First-principles data

CoIn2 [No. 123] was studied in r²SCAN, where its ρλ along the worst axis equals 15.7 ×10⁻¹⁶ Ω m² and its transport spin polarisation equals 0.0 %.

Within r²SCAN, Y4PdBi [P21/m] is found to have an E_form of -0.65 eV/atom.

CaAu2Al2 [P4/nmm] was studied in r²SCAN, where its modulus of rigidity equals 29.4 GPa, its E-modulus equals 79.5 GPa, its Poisson's coefficient ν equals 0.35, its ρ_calc equals 8.05 g/cc, its bulk modulus −V(∂P/∂V) equals 88.9 GPa and its universal anisotropy factor AU equals 0.22.

Within r2SCAN+rVV10 shifted to the HSE06 gap, C28H24HgN2O2S2 [No. 2] is found to have a long-wavelength index of refraction of 1.84, a clamped-ion dielectric permittivity ε(∞) of 3.40, an optical constant n at 589 nm of 1.90, a birefringence in the long-wavelength limit of 0.206, a double refraction for 589 nm light of 0.240 and an Abbe number Vd of 20.

K2NpGeSe4 [No. 10] was studied in r2SCAN+rVV10, where its E_form equals -1.26 eV/atom.

AuCr2Se4 [Fd-3m] was studied in r²SCAN, where its Au magnetic moment equals -0.11 Bohr magnetons, its Cr magnetic moment equals 2.90 Bohr magnetons and its Se magnetic moment equals -0.16 Bohr magnetons.

Within r²SCAN, BaAg2Al4 [No. 65] is found to have a ρλ along the worst axis of 27.9 ×10⁻¹⁶ Ω m².

ZrTi4N6 [No. 63] was studied in r²SCAN, where its unscreened Drude plasma energy equals 3.15 eV, its lowest of the three principal unscreened plasma energies equals 1.74 eV, its lowest-energy plasmon equals 13.02 eV, its solar absorptance αs (opaque) equals 60 %, its T_vis of a 10 nm film equals 62 % and its energy width ΔE of the hyperbolic window equals 0.00 eV.

Within r²SCAN, RbCoRhSe3 [No. 11] (remark: With all its spins parallel, the crystal lies 71 meV per spin above this order in r2SCAN, which is far more than in the model. So its spins don't follow the model, and none of these values can be relied on) is found to have a mean Co spin magnetic moment including the spin polarization it induces of 2.71 Bohr magnetons.

Within r2SCAN+rVV10, Rb2USe2Br2 [No. 139] is found to have a density of states effective mass for electrons of 4.9 m₀, a Nc at 300 K of 2.7e+20 cm⁻³, a ΔE to next CB (same spin) of 0.12 eV, a hole effective mass mh* of 7.9 m₀, a density of states effective mass of holes of 6.4 m₀ and a 300 K effective density of valence-band states NV of 4e+20 cm⁻³.

Within r²SCAN, TlReF6 [No. 12] is found to have a 6s orbital population per Tl atom (occupied states) of 2.0, a mean energy of the filled thallium 6s states measured from the valence band edge of -3.10 eV, a 6p orbital population per Tl atom (occupied states) of 0.3, a mean energy of the filled thallium 6p states measured from the valence band edge of -5.54 eV, a 5d orbital population per Re atom (occupied states) of 4.0 and a mean energy of the filled rhenium 5d states measured from the valence band edge of -5.09 eV.

Within r2SCAN+rVV10, BaCuSb [No. 187] is found to have a reflectance dip wavelength of 430 nm and a dip reflectance of 33 %.

C6H6Cl2FeN2S2 [No. 15] was studied in r2SCAN+rVV10, where its nearest-neighbour C–H distance equals 1.08 Å, its nearest-neighbour C–N distance equals 1.31 Å, its nearest-neighbour C–S distance equals 1.70 Å, its nearest-neighbour Fe–N distance equals 2.13 Å and its nearest-neighbour Fe–Cl distance equals 2.50 Å.

Mo2(PO4)3 [P1] was studied in r2SCAN+U shifted to the HSE06 gap, where its calculated absorption onset relative to the band gap equals 0.01 eV, its direct absorption onset at α = 10 μm⁻¹ equals 3.26 eV, its direct absorption coefficient at 589 nm equals 3.8 per μm and its ideal PCE at 0.5 μm absorber thickness (direct transitions only) equals 30.9 %.

Within r²SCAN, Ca2Cu5Si3 [No. 72] is found to have a ħω_p of 3.78 eV, a root-mean-square Fermi velocity of 4.94 ×10⁵ m/s, a product of electrical resistivity ρ and carrier mean free path λ of 18.2 ×10⁻¹⁶ Ω m², a minimum plasma frequency of 3.29 eV, a maximum Drude plasma frequency of 4.31 eV and a ρλ along the most favorable axis of 14.0 ×10⁻¹⁶ Ω m².

La2PdS3 [No. 15] was studied in HSE06, where its calculated direct gap Eg^dir equals 1.79 eV and its calculated band gap with SOC equals 1.67 eV.

Within r2SCAN+U, NaPuAs2O7 [No. 1] is found to have a volume of 15.5 A^3/atom.

Within r²SCAN, Sr3Fe3N5 [No. 2] is found to have a magnetic moment per atom of 0.00 μB per atom.

C14H13N5O5S [No. 2] was studied in r2SCAN+rVV10, where its zz component of the S electric-field-gradient tensor in its principal axis system equals 5.64 ×10²¹ V/m², its η of the EFG at S equals 0.06, its abs(CQ) for S equals 9.47 MHz and its highest S NQR frequency equals 4.74 MHz.

Ti4CoNiP2 [Pm] was studied in r²SCAN, where its titanium 3d density of states at the Fermi energy per eV per titanium atom equals 0.84, its cobalt 3d density of states at the Fermi energy per eV per cobalt atom equals 0.56, its nickel 3d density of states at the Fermi energy per eV per nickel atom equals 0.34 and its phosphorus 3p density of states at the Fermi energy per eV per phosphorus atom equals 0.083.

C8H17N3O4S2 [P21] was studied in HSE06, where its calculated direct gap Eg^dir equals 6.26 eV and its calculated band gap with SOC equals 6.26 eV.

Within r²SCAN, Zr6Rh7Al16 [No. 225] is found to have a Zr magnetic moment of 0.17 Bohr magnetons.

LaSe2 [Pma2] was studied in r2SCAN+rVV10, where its mh* along a equals 0.10 m₀ and its hole effective mass along b equals 0.27 m₀.

MnPaO5 [No. 15] was studied in r²SCAN, where its N(EF) with SOC equals 0.61 per eV per atom.